1. amorphous Al2O3 film surface with an areal OH density of 7.2/nm², Mo(C6H6)2 adsorbed on a full inhibitor layer of aniline (bound by aniline + OH* → C6H6N* + H2O; 4.5 per nm²), 1.11 nm² cell: HSE06-D3(BJ)//r²SCAN+rVV10 (remark: not checked against measurements; a structure isn't fully relaxed; one patch of a glass that a learned potential made; the slab has a lower form) molecular adsorption energy (negative if bound) -0.62 eV
2. amorphous InGaZnO4, Ga atom (neighbours O at 1.81, 1.85 and 1.88 Å; H at 1.60 Å; nearest metal Ga at 2.90 Å; 1.6 Å from the defect) at an O vacancy holding one H (charge +1; as H on metal; the missing O was bonded to 1 In, 2 Ga and 1 Zn; nearest metals Ga at 1.8 Å, Zn at 2.1 Å, In at 2.3 Å, Ga at 2.3 Å and Ga at 3.4 Å): r²SCAN ΔSCF (remark: not checked against measurements; a learned potential made the glass; without the cell's charged background, about 0.2 eV higher per unit of positive charge) Ga 2p core-level binding energy shift relative to the Ga average in the defect-free film -0.16 eV
3. monoclinic ZrO2, Fe_Zr, charge -1, spin 5/2, about C1 symmetry, nucleus: O with 3 Zr at 2.14 to 2.30 Å and 1 Fe at 2.17 Å, 2.17 Å from the atom with the most spin: HSE06 integrated p spin density inside the atomic PAW sphere 0.055 electrons
4. Al0.75Sc0.25N:P (wurtzite, 2.08% of anion sites substituted), stress-free, one quasi-random Al36Sc12PN47 cell: r²SCAN+rVV10 (remark: not checked against measurements) lattice constant a 3.240 Å, lattice parameter c 5.004 Å
5. N-doped amorphous In-Ga-O (one N_O, In:Ga = 3:1), at an O site originally bonded to Ga at 1.84 Å, Ga at 1.88 Å, In at 2.18 Å: HISS (remark: a learned potential made the glass; not checked against measurements, and a related check on crystals missed; one site in one model) (+1/−1) transition level below the conduction band 0.92 eV, (+1/−1) transition level above the valence band 2.29 eV
6. OH adsorbate on the clean (111) surface of iridium, coverage 0.98 per nm², intact: rev-vdW-DF2 shortest interfacial O-Ir bond, adsorbate O to substrate Ir 2.15 Å
7. In4AsP3 (P-43m), interstitial Ru, an ordered alloy, in the growth that favours it most, with chemical potentials relative to the elements of -0.78 eV for Ru: r²SCAN+rVV10 with HSE06 band edges (remark: a lower state may be missing; not checked against measurements) E_form at the VBM (q = +2) 2.80 eV, E_form at the VBM (q = +1) 3.10 eV, E_form at the VBM (q = 0) 3.78 eV, E_form at the VBM (q = -1) 5.23 eV, E_form at the VBM (q = -2) 6.83 eV, formation energy with the Fermi level at midgap 3.67 eV
8. dissociation of adsorbed SiCl2I into adsorbed SiClI and adsorbed Cl on the Si-terminated (021) surface of C49-TiSi2 (indexed with a < c < b): harmonic transition-state theory on RPBE//rev-vdW-DF2 (remark: the surface itself rearranges; a bond is so stretched that an adsorbate may be little more than its pieces; the barrier may be far too high, as the path may not begin at the reactant's lowest pose) log₁₀ of the forward rate constant k_f (s⁻¹) at 200 °C 9.2, log₁₀ of the forward rate constant k_f (s⁻¹) at 300 °C 9.9, log₁₀ of the forward rate constant k_f (s⁻¹) at 400 °C 10.4
9. Si0.5Ge0.5(100)(2×1) with one Cl per dimer atom, etch step (*Ge)2GeCl2 + H(g) → (*Ge)GeHCl2 + *Ge• (H• breaking the Ge-Ge back bond; once the site has reacted with 1 Cl2), at a site where one Ge atom starts bonded to Cl at 2.14, Cl at 2.25, Ge at 2.43, Ge at 2.53 Å, 1.22 nm² cell: r²SCAN+rVV10 (remark: this method missed its lab check on barriers; includes the strain of a crowded layer; no saddle was found; one random arrangement of the alloy; semilocal DFT tends to lower or remove radicals' barriers) activation energy from the initial state 0.00 eV
10. alpha-quartz SiO2 (P3_221), H_i–C_O complex, charge -1, C1 symmetry: PBEsol at r²SCAN's lattice carbon–hydrogen bond distance in the defect center 1.097 Å
11. Al on Se's site in free-standing monolayer 2H-WSe2: HSE06 (remark: the spin is unsure; such sites, shapes and spins missed their lab check) total spin magnetization for charge state +1 0.0 μB
12. tetragonal (P42/nmc) ZrO2:Bi with Bi at a cation-site fraction of 6.25% and compensating V_O at an O-site fraction of 1.56%, stress-free, one quasi-random Zr30Bi2O63 cell: HSE06 (remark: not checked against measurements; the tetragonal cell is distorted, and is tetragonal only on average) ε_∞ (mean) 4.79
13. clean (0001) surface of ruthenium, reaction AlCl3 → AlCl2* + Cl* at a full inhibitor layer of (dimethylamino)trimethylsilane (bound by SiMe3(NMe2) → SiC5H14N* + ½ H2; 1.9 per nm²), 1.57 nm² cell: r²SCAN+rVV10 (remark: the inhibitors move aside, over an unknown barrier) net Bader charge of the reacting Al atom at the TS 2.10 e, net Bader charge of the reacting Cl atom at the TS -0.64 e
14. near-interfacial H_i defect in an a-ZrO2/a-Al2O3 stack, 0.6 Å into the amorphous Al2O3 from interface 1, bonded to 1 O at charge +1, bonded to 1 Al + 1 Zr at charge -1: HSE06 (remark: one site in one model; this method missed its lab check) (+1/-1) charge transition level above the VBM of amorphous ZrO2 3.80 eV, thermodynamic transition level (+1/-1), energy below the conduction band minimum of amorphous ZrO2 1.27 eV, (+1/-1) charge transition level above the VBM of amorphous Al2O3 3.82 eV, thermodynamic transition level (+1/-1), energy below the conduction band minimum of amorphous Al2O3 1.61 eV
15. neutral Ta atom interacting with a second neutral Ta atom in vacuum, lowest electronic state found: scalar-relativistic r²SCAN energy of the second-lowest electron configuration found relative to the lowest at r = 0.4 Å 0.55 eV, energy of the second-lowest electron configuration found relative to the lowest at r = 0.45 Å 0.29 eV, energy of the second-lowest electron configuration found relative to the lowest at r = 0.5 Å 0.03 eV, energy of the second-lowest electron configuration found relative to the lowest at r = 1.5 Å 0.38 eV, energy of the second-lowest electron configuration found relative to the lowest at r = 1.6 Å 0.38 eV, energy of the second-lowest electron configuration found relative to the lowest at r = 1.8 Å 0.07 eV
16. β-Si3N4(0001) with surface group densities of 6.0 nm⁻² for OH and 6.0 nm⁻² for NH, etch step (*N)2(*NH)Si(OH) + H2O(g) → (*N)(*NH)Si(OH)2 + *NH (H2O breaking the Si-N back bond (to *N)), 1.50 nm² cell: RPBE//r²SCAN+rVV10 (remark: r2SCAN+rVV10 missed its lab check on barriers; the surface is metastable, as it has a lower form) forward barrier from the adsorbed state 2.12 eV, energy of the transition state with respect to the infinitely separated reactants 1.89 eV, reverse activation barrier 0.52 eV
17. CCHCHC(CH)CHC(a) → CCHCHC(C)CHC(a) + H(a) on the Rh(111) facet: RPBE//rev-vdW-DF2 reaction barrier measured from the adsorbed reactant 0.30 eV
18. Ge (Fd-3m), interstitial sodium at an intrinsic stacking fault on the (111) plane, charge +1: HSE06 on r²SCAN geometries (VASP) (remark: not checked against measurements) ΔE_seg, most favourable site in the fault, negative values favouring segregation -0.550 eV
19. hydroxyl-terminated wurtzite ZnO(0001) with bridging OH at a surface density of 5.6 nm⁻², C atom (in C5H7O2; bonded to 3 H and C; one of 2 alike) of reacted acetylacetone (enol) (split into C5H7O2 (on Zn) and H (on O)), coverage 0.92 per nm²: r²SCAN+rVV10 (remark: the slab has an unscreened polarization field; other products may be lower) C-H bond distance 1.09 Å, interatomic distance between bonded C atoms 1.51 Å, perpendicular height above the outermost heavy atom of the adsorbate-free substrate 2.1 Å
20. one H2 molecule on a freestanding h-BN monolayer with one hydrogen-passivated nanopore (a six-atom hexagon removed, 6 rim atoms, one H per rim atom): HSE06-D3(BJ) on r²SCAN+rVV10 geometries (remark: r2SCAN+rVV10 missed its lab check on the few such cases measured) adsorption energy at the physisorption minimum (negative for binding) -0.046 eV
21. hydrogenated amorphous silicon carbonitride (SiCN:H) with 39% H (modelled as Si36N22C28H54), reaction Si-C + H2 → Si-H + H-C of one molecule with one Si-C bond, mean over 3 typical bonds: PBE0-D3(BJ) on r²SCAN+rVV10 geometries (remark: the same calculation in r2SCAN+rVV10 missed its lab check on reaction energies; the glass is a bond-switching model) ΔE_rxn (vs. free molecule + empty glass, negative = favourable) 1.44 eV
22. gas-phase dissociative electron attachment e⁻ + Ti(NCO)(OMe)3 → Ti(NCO)(OMe)2 + OCH3⁻: ωB97M-V//ωB97X-D3(BJ) (remark: not checked against measurements) thermochemical threshold at 0 K 2.39 eV
23. GeH4 adsorbate on the clean (111) surface of aluminum, coverage 0.91 per nm², intact: r²SCAN+rVV10 (remark: this method missed its lab check) energy of adsorption, negative when adsorption is favorable -0.20 eV
24. amorphous In-Zn mixed oxide with a molar In-to-Zn ratio of 1:5, Zn atom (bonded to 3 O and 1 H; to 4 O without the defect; 1.98 Å from the defect) at an O vacancy holding two H (charge +2; as one H on metal and a hydroxyl; the missing O was bonded to 1 In and 3 Zn; nearest metals Zn at 1.9 Å, Zn at 2.2 Å, In at 2.3 Å, Zn at 2.8 Å and Zn at 3.1 Å): LAK on r²SCAN geometries (remark: such values missed their lab check; a learned potential made the glass) ⁶⁷Zn C_Q 37.4 MHz
25. zinc-blende InAs, Bi_In: DD-RSH-CAM (remark: a charge may not be stable; a lower state may be missing; this method missed its lab check on levels) ZPL position for electron capture by a center of charge +2 0.32 eV, Franck–Condon shift for electron capture at charge +2 0.15 eV, average phonon energy for electron capture in charge state +2 22 meV, lower-bound estimate of the Huang–Rhys parameter S for electron trapping in charge state +2 6.9, classical barrier for nonradiative electron capture in the +2 charge state 0.05 eV
26. amorphous In-Zn oxide (In:Zn = 1:1), O atom (neighbours Zn at 1.93 Å (which has 4 O), Zn at 1.96 Å (2 O), Zn at 1.97 Å (5 O), In at 2.12 Å (5 O); 3.06 Å from the defect) at an O vacancy (charge 0; the missing O was bonded to 1 In and 3 Zn; nearest metals Zn at 1.4 Å, Zn at 1.8 Å, Zn at 1.9 Å, In at 2.3 Å and Zn at 3.0 Å), 1 eV broadening, energy scale calibrated to ZnO's measured peak: r²SCAN with a full core hole (remark: not checked against measurements; a learned potential made the glass) O K-edge absorption cross section at the 1st of 3 peaks 0.82 Mb, maximum cross-section σ_max of O K-edge absorption peak 2 of 3 1.02 Mb, O K-edge XANES peak cross-section (peak 3 of 3) 0.40 Mb
27. freestanding (010)-oriented HfO2 thin film 8 cation layers thick, cut from the ferroelectric orthorhombic Pca2_1 phase, polar axis c, with 2 × (O replaced by 2 F) on each face per 26 Å² cell: HSE06 on r²SCAN+rVV10 geometries (remark: not checked against measurements; the k-mesh can miss a band edge) electron affinity from the bulk CBM, averaged over both surfaces 2.35 eV
28. bare Mo(110), F atom (bonded to Mo; one of 2 alike) of intact adsorbed MoF6, coverage 0.89 per nm²: PBEsol ΔSCF on r²SCAN+rVV10 geometries (remark: its lab check passed, but had no case like this; at best metastable, as a reacted form is lower; a charge-transfer final state, so the main line may lie higher) F 1s core-level binding energy relative to E_F (calibrated against one experimental peak) 684.07 eV
29. silicon–hydrogen bond cleavage by the HF2⁻ ion in water for silicon modeled as a SiH(SiH3)2-H cluster, 2 further explicit waters, etchant at 1 mol/L, associative path: ωB97M-V/C-PCM//B3LYP-D4 (remark: this method missed its lab check) Gibbs free energy barrier at 25 °C (largest rise from the reactants or any preceding minimum) 78.3 kJ mol⁻¹, per-bond log10 TST rate (rate in s⁻¹) for 1 M etchant at T = 25 °C -0.9
30. amorphous In-Zn oxide (In:Zn = 1:3), O atom (neighbours Zn at 1.99 Å (which has 4 O), Zn at 2.04 Å (5 O), Zn at 2.05 Å (5 O), In at 2.14 Å (5 O); 3.56 Å from the defect) at an O vacancy (charge 0; the missing O was bonded to 2 In and 2 Zn; nearest metals In at 1.7 Å, Zn at 2.3 Å, In at 2.5 Å, Zn at 2.6 Å and Zn at 3.1 Å): r²SCAN ΔSCF (remark: not checked against measurements; a learned potential made the glass; it may ionize in a larger cell; includes a lasting rearrangement of the glass) O 1s core-level binding energy shift relative to the O average in the defect-free film -0.18 eV
31. 180° domain wall on the (10-10) plane in wurtzite Al0.750Y0.250N, the zigzag inversion boundary IDB*, one random arrangement of 216 sites: r²SCAN+rVV10 lattice parameter a of a single domain 3.292 Å, c-axis length of the single-domain crystal 5.100 Å
32. Pd(O2CH)(g) dissociating to Pd(g) and O2CH(g): CCSD(T)//ωB97X-D3(BJ) (remark: not checked against measurements) bond dissociation energy (BDE) at 0 K 3.17 eV